## gaseous Ga(OH), name: hydroxogallium
B2GP-PLYP-D3(BJ)//ωB97X-D3(BJ) results
remark: not checked against measurements
vertical ionization potential: 9.67 eV
adiabatic IE: 9.57 eV

## GaN, In–vacancy complex (In_Ga–V_N), spin-polarized, total moment 0 μB at charge state +3 and 1 μB at charge state +2
HISS results
remark: such values missed their lab check
E_em for electron capture at q = +3 (vertical, if radiative): 2.60 eV
vertical excitation energy from the VBM to the defect level, initial charge state +3: 1.46 eV

## clean TiN (100) facet, reaction [C3H7O]* + Ru(EtCp)2 → EtCp* + [C3H7O]Ru(EtCp) (Ru(EtCp)2 = bis(ethylcyclopentadienyl)ruthenium) at a full inhibitor layer of isopropanol (bound by iPrOH → C3H7O* + ½ H2; 5.0 per nm²), less one molecule per cell,, 10 Pa gas pressure, 1.78 nm² cell
transition-state theory on optB88-vdW//r2SCAN+rVV10 results
remark: not checked against measurements; from a constrained structure, not a true saddle; with estimated vibrations
log10(k/s⁻¹) from the adsorbed state at 250 °C: -42.6

## 3C-SiC (F4̄3m, #216), Ni on the C site (Ni_C), neutral charge state
HSE06 (partly with r2SCAN force constants) + T-matrix results
remark: not checked against measurements; from a small supercell, whose images affect the defect strongly
phonon-scattering resonance frequency f_res: 3.2 THz

## amorphous Ta₂O₅ surface with an OH density of 4.7 nm⁻², reaction O-H* + HfCp(OMe)3 → O-Hf(C5H5)(OMe)2* + MeOH (HfCp(OMe)3 = (cyclopentadienyl)trimethoxohafnium), in-plane cell area 1.27 nm²
optB88-vdW//r2SCAN+rVV10 results
remark: r2SCAN+rVV10 missed its lab check on barriers; includes a rearrangement of the surface; one patch of a glass that a learned potential made; the slab has a lower form
energy barrier with respect to the adsorbed state: 0.44 eV

## underdense amorphous InGaZnO₄ of density 5.24 g/cm³, Zn atom (bonded to 4 O; 3.35 Å from the defect) at an O vacancy holding one H (charge +1; as H on metal; the missing O was bonded to 1 In, 1 Ga and 1 Zn; nearest metals Ga at 1.5 Å, Zn at 2.4 Å, In at 3.3 Å, Zn at 3.4 Å and Zn at 3.4 Å)
HSE06 on r2SCAN geometries results
remark: such values missed their lab check; a learned potential made the glass
⁶⁷Zn quadrupole coupling constant (C_Q): -22.2 MHz

## lone iridium atom on a free-standing one-layer 1T-TiS₂ membrane with two S vacancies, one in each face and as near each other as possible
RPBE on r2SCAN+rVV10 geometries results
remark: not checked against measurements; the empty opening is metastable; assumes that the spin changes freely
through-plane migration barrier across the sheet from the landing site: 0.91 eV
through-sheet diffusion barrier from the deepest site: 1.17 eV

## amorphous Al₂O₃ surface with F at an areal density of 7.2 atoms/nm², surface F atom (bonded to 2 Al; 0.2 Å above the adsorbate-free surface's top heavy atom) beside intact adsorbed SiF4, adsorption density 0.90 nm⁻²
r2SCAN ΔSCF on r2SCAN+rVV10 geometries results
remark: its lab check passed, but had no case like this; one small patch, and a learned potential made the glass; the surface is metastable, as it has a lower form; at best metastable, as a reacted form is lower; a bond of the surface opens
F 1s core ionization energy (relative to the vacuum level of the surface with no adsorbate, calibrated using one experimental peak): 692.98 eV

## bare Mo(110) surface, inhibitor layer of butanal (bound by butanal → C4H7O* + ½ H2), in-plane cell area 1.54 nm²
r2SCAN+rVV10 results
remark: this method missed its lab check on layers' densities and losses
differential reaction energy per molecule between coverages of 4.6 and 5.2 nm⁻²: -1.01 eV
differential reaction energy per molecule between coverages of 5.2 and 5.9 nm⁻²: -0.49 eV
differential reaction energy per molecule between coverages of 5.9 and 6.5 nm⁻²: 0.23 eV

## atomic N adsorbed on Si(111), with one CH3 on each top Si atom, coverage 0.87 per nm²
r2SCAN+rVV10 results
remark: not checked against measurements; a bond of the surface opens
E_ads (negative for stable adsorption): -3.81 eV
binding energy relative to ½ N₂ (negative = more stable than ½ N₂): 0.98 eV

## C15 Cu₂Mg, Fuchs–Sondheimer p = 0, no grain-boundary scattering, averaged over orientations
PBEsol + a Boltzmann size-effect model results
remark: not checked against measurements; its bulk resistivity comes from a calculation that missed its lab check
ρ_film (5 nm, 295 K): 11.9 uOhm cm
ρ_film (10 nm, 295 K): 8.38 uOhm cm
ρ_film (20 nm, 295 K): 6.41 uOhm cm
ρ_film (50 nm, 295 K): 5.16 uOhm cm

## Si₃₆N₂₂C₂₈H₅₄ model of a-SiCN:H at 39 at% H, one H2 molecule
r2SCAN on r2SCAN+rVV10 geometries results
remark: not checked against measurements; the glass is a bond-switching model; in some cells what the saddle joins is unconfirmed, or the top is approximate, as no saddle converged
median permeation barrier over 5 cells (highest point on the lowest-barrier path through the glass, relative to the free gas): 0.22 eV
median percolation barrier for diffusion through 5 glass cells, each measured from its deepest site: 0.26 eV

## single Na atom inserted into the a-Si:H network at 10 at.% H, total charge +1, sample mean over the set of cells
r2SCAN results
remark: not checked against measurements; a learned potential made the glass; a saddle is unconfirmed
activation barrier for moving 10 Å from the ground-state site: 1.95 eV

## amorphous SiO2 with 4.1 Si-CH3 per nm², C atom (in a molecule with no bond to the surface; bonded to H and 2 C; one of 5 alike) of intact adsorbed SiPh(OMe)3, coverage 0.69 per nm²
HSE06 ΔSCF on r2SCAN+rVV10 geometries results
remark: not checked against measurements; one small patch, and a learned potential made the glass
core-level C 1s binding-energy shift (relative to C bonded to H and 2 C in gaseous SiPh(OMe)3, 1.39 and 1.39 Å from its heavy neighbours): -1.09 eV

## Hf₃Sb (I4̄, #82), r2SCAN-optimized geometry
r2SCAN + Boltzmann transport with a constant relaxation time results
remark: this method missed its lab check on Hall coefficients for a constant mean free path; so anisotropic that a polycrystal's value can lie far from the mean
initial slope dρ_H/dB of the ordinary Hall resistivity for B ∥ a at 295 K (negative if electron-like): -17.9 ×10⁻¹⁰ m³/C
weak-field ordinary Hall constant at 295 K for a c-axis field (positive if hole-like): -5.94 ×10⁻¹⁰ m³/C
ordinary ⟨R_H⟩ (295 K, B → 0, orientation average): -13.9 ×10⁻¹⁰ m³/C

## the aqueous reaction SiF3(OSiF3) + H2O → SiF3(OH) + SiF3(OH), undissociated molecules at 1 mol/L in pure water, no explicit solvent
ωB97M-V/SMD//B3LYP-D4 results
remark: checked against only a few measurements
reaction Gibbs energy Δ_rG at 25 °C: -15.2 kJ/mol
E_el(products) − E_el(reactants): 2.0 kJ/mol